{"compound": "β-cobalt tetraborate", "system": "spins alternating (001) planes", "method": "HSE06", "magnetization M [Bohr magnetons per atom]": 0.00}
{"compound": "PdRu₂CoGe₄", "space_group": "Pm", "method": "rMS-RPBEl", "magnetization M [Bohr magnetons per atom]": 0.06}
{"compound": "MnGe", "space_group": "P213", "system": "-1.5% uniaxial strain along [001]", "observed": "unstrained MnGe (B20, P213): saturation moment per atom 0.95 μB (in a saturating field, 5 K, approximate; field-induced technical saturation above about 13 T, helimagnet, magnetization curves)", "method": "PBEsol", "magnetization M [Bohr magnetons per atom]": 0.91}
{"compound": "Pt₃CoY₂Si₄", "space_group": "P-4m2", "method": "PBEsol", "magnetization M [Bohr magnetons per atom]": 0.07}
{"compound": "MnCdTe₂", "space_group": "Cm", "system": "+2% biaxial strain in the (001) plane", "method": "r2SCAN", "magnetization M [Bohr magnetons per atom]": 0.00}
{"compound": "SnNiY₂O₆", "space_group": "P4/mmm", "method": "revTPSS", "magnetization M [Bohr magnetons per atom]": 0.18}
{"compound": "PdIr₃Ce₂Si₄", "space_group": "P-4m2", "system": "at 7.5 GPa", "method": "HSE06", "magnetization M [Bohr magnetons per atom]": 0.19}
{"compound": "Pd₂Pt₂Fe₁₁Mn", "space_group": "Amm2", "system": "-1.6% biaxial strain in the (100) plane", "method": "PBEsol", "magnetization M [Bohr magnetons per atom]": 2.08}
{"compound": "AuPd₂Fe", "space_group": "P4/mmm", "system": "spins up-up-down", "method": "AM05", "magnetization M [Bohr magnetons per atom]": 0.30}
{"compound": "Ga₄PdCo₂Ir", "space_group": "R-3m", "method": "LDA", "magnetization M [Bohr magnetons per atom]": 0.17}
{"compound": "UPO", "space_group": "P4/nmm", "method": "PBEsol", "magnetization M [Bohr magnetons per atom]": 0.71}
{"compound": "Co₇Cu", "space_group": "P-6m2", "method": "HISS", "magnetization M [Bohr magnetons per atom]": 1.78}
{"compound": "UCoBa₂O₆", "space_group": "Fm-3m", "method": "PBEsol", "magnetization M [Bohr magnetons per atom]": 0.30}
{"compound": "Pd₂Co", "space_group": "Immm", "system": "+2.25% biaxial strain in the (001) plane", "method": "PBEsol", "magnetization M [Bohr magnetons per atom]": 0.88}
{"compound": "Cu₇Co", "space_group": "P-6m2", "system": "on the lattice of Cu7Ag", "method": "r2SCAN", "magnetization M [Bohr magnetons per atom]": 0.22}
{"compound": "Ni₃Ir₄Fe₂", "space_group": "C2/m", "method": "LDA", "remark": "not the ground state", "magnetization M [Bohr magnetons per atom]": 0.47}